Calculated properties

Task: estimate the LDA result for Ga,F-codoped polar orthorhombic Hf0.5Zr0.5O2 (Pca2₁) with Ga on 3.12% of cation sites and F on 1.56% of anion sites (stress-free, one quasi-random Zr16Hf15GaO63F cell) (remark: not checked against measurements).
Answer: calculated band gap (counting any defect levels) 4.0 eV

Task: estimate the ωB97M-V//ωB97X-D3(BJ) result for the gas-phase dissociative electron attachment e⁻ + SnMe3(SiCl3) → SnMe3⁻ + SiCl3 (remark: not checked against measurements).
Answer: thermochemical threshold energy at 0 K 1.49 eV

Q: What does r²SCAN+rVV10 give for the band of the rock of CH3 bonded to N (mixed with the rock of CH3 bonded to C; the lower in wavenumber of 2 such; 4 modes per cell) at the reacting site before the step O-H* + O-Hf(NEtMe)3* → (O)2Hf(NEtMe)2* + HNEtMe (earlier: Hf(NEtMe)4 binds at O-H and loses NEtMe as HNEtMe) on amorphous SiO2 with 4.1 OH/nm² (1.5 nm² cell) (remark: such values missed their lab check in r2SCAN+rVV10; one small patch, and a learned potential made the glass)?
A: The harmonic wavenumber (intensity-weighted mean) is 1117 cm-1 and the harmonic wavenumber with D in place of H is 875 cm-1.

Task: estimate the RPBE on r²SCAN+rVV10 geometries result for free-standing monolayer 1H-MoS2 with a 21.8°, Mo-Mo-bonded 5-7 tilt boundary and one adsorbed Re atom (remark: the same calculation in r2SCAN+rVV10 missed its lab check; a second code binds it more weakly).
Answer: binding energy (at its deepest site, against the free atom, positive if bound) 5.08 eV